With PBE, we obtain for the (010) surface of Bi4PO4Cl in C2/m (7.8 Å film) an E$_{surf}$ of 0.45 J m⁻².